According to DFT-HSE06, the Cu–Al complex (Cu_i–Al_Si) in alpha-quartz silicon dioxide (P3221) (charge -1, spin 1/2, about C2 symmetry, nucleus: O with 2 Si at 1.59 to 1.65 Å, 3.54 Å from the atom with the most spin, mean of 2 alike) (remark: this charge is never the stable one) has an isotropic ¹⁷O hyperfine coupling a of -11.5 MHz, an axial ¹⁷O hyperfine coupling b (A∥ = a + 2b) of -1.90 MHz, a quadrupole coupling eQVzz/h of ¹⁷O of -5.49 MHz, a field-gradient asymmetry η of 0.42, a net spin on the atom (in its Voronoi cell) of 0.013 electrons and a net s spin on the atom (in its PAW sphere) of 0.001 electrons. According to r²SCAN+rVV10, tricarbonyl(trimethylenemethane)ruthenium adsorbed on a full inhibitor layer of pyridine (bound by pyridine → C5H4N* + ½ H2; 4.6 per nm²) on pristine Mo(110) (1.54 nm² cell) (remark: not checked against measurements) has a molecular adsorption energy (negative if bound) of -0.50 eV. According to r²SCAN on r²SCAN+rVV10 geometries, a free-standing (110) slab of polar orthorhombic (Pca21) HfO2 with 8 cation layers (polar axis c, with 1 × (O replaced by 2 Cl) on each face per 36 Å² cell) (remark: not checked against measurements) has a surface energy (mean of both faces, relative to the crystal and free HCl and H2O at 0 K) of 0.66 J/m2, an energy relative to the bulk monoclinic (P21/c) phase and free HCl and H2O at 0 K of 250.5 meV per cation, an energy of the crystal that it was cut from relative to the bulk monoclinic (P21/c) phase of 61.7 meV per cation, an energy change from the bare film (per O replaced by 2 Cl, taking up HCl and giving off H2O, negative if favorable) of -2.640 eV and a magnitude of the difference between its faces' vacuum levels of 0.00 eV. At the r²SCAN with HSE06 band edges level, a Li interstitial in zirconium oxide (Pca21) (in the growth that favours it most, with chemical potentials relative to the elements of -0.6 eV for Li) (remark: a lower state may be missing; not checked against measurements) shows a formation energy with Fermi level at valence band top (charge +1) of -2.83 eV and a formation energy with Fermi level in mid gap of -0.08 eV. According to optB86b-vdW, 4L-MoSe2 in the AbA/CaC/BcB/CbC configuration (sites lettered from the bottom, anions in capitals) (remark: not checked against measurements) has a valence band maximum relative to the vacuum above of -5.164 eV and a conduction band minimum relative to the vacuum above of -4.217 eV. According to r²SCAN+rVV10//rev-vdW-DF2, the splitting of surface-bound Si2H6 into 2 surface-bound SiH3 fragments on silicon-terminated TaSi2(10-12) (remark: the same calculation in rev-vdW-DF2 missed its lab check; it probably has a faster way to split; no saddle, as the path falls straight to the products) has an energy of the proposed path's top relative to the gas-phase reactant of -1.37 eV. At the r²SCAN+rVV10 level, SiCl4 adsorbed on GaN(0001), with H on three in four of the top Ga atoms (coverage 0.95 per nm², intact) (remark: the slab has an unscreened polarization field; at best metastable, as a reacted form is lower in r2SCAN+rVV10; a bond of the surface opens) shows a shortest bond from adsorbate Cl to surface Ga of 2.70 Å and a largest change in Si-Cl bond length on adsorption of 0.030 Å. At the r²SCAN+rVV10 level, the reaction SiHCl3(g) → SiHCl2* + Cl* (dissociative adsorption) at the two atoms of one dimer (bare Si and bare Si) on otherwise H-covered Si0.5Ge0.5(001)-2×1 (2.46 nm² cell) (remark: one random arrangement of the alloy) shows a Si-Si distance at the transition state (a bond that the reaction forms) of 3.09 Å, a Cl-Si distance at the transition state (a bond that the reaction forms) of 2.43 Å, a Si-Cl distance at the transition state (a bond that the reaction breaks) of 2.16 Å and a lower bound on the transition state's imaginary frequency of 102 cm-1. At the DFT-r2SCAN level, interstitial P in wurtzite AlN (P63mc) (charge -1) shows a distance from P to Al (the 3rd nearest Al) of 2.42 Å, a stretching force constant between P and Al (the 3rd nearest Al) of 3.1 eV/Å², a distance from P to Al (the 4th nearest Al) of 2.44 Å and a stretching force constant between P and Al (the 4th nearest Al) of 3.1 eV/Å². According to r²SCAN+rVV10, an F atom (bonded to Ta, and to Ru of the surface) of intact adsorbed TaF5 on Ru(0001), with a quarter layer of O in hcp hollows (2×2) (coverage 0.99 per nm²) has a bond length F-Ta of 2.01 Å, a bond length F-Ru (to the surface) of 2.22 Å and a height above the adsorbate-free surface's top heavy atom of 1.0 Å. At the r²SCAN+rVV10//rev-vdW-DF2 level, the reaction H2* + F* → HF* + H* on Al/Rh-terminated RhAl(110) (remark: the same calculation in rev-vdW-DF2 missed its lab check) shows an activation barrier from the separately adsorbed reactants of 0.76 eV. At the DFT-r2SCAN level, an In atom (bonded to 5 O; 2.23 Å from the defect) at an O vacancy (charge +2; the missing O was bonded to 2 In and 2 Zn; nearest metals In at 2.2 Å, Zn at 2.3 Å, Zn at 2.4 Å, In at 2.6 Å and Zn at 3.4 Å) in amorphous In-Zn oxide (In:Zn = 1:2) (remark: such values missed their lab check, which had only other elements; a learned potential made the glass; includes a lasting rearrangement of the glass) shows a quadrupole coupling C_Q of ¹¹⁵In of -186 MHz and a field-gradient asymmetry η of 0.81.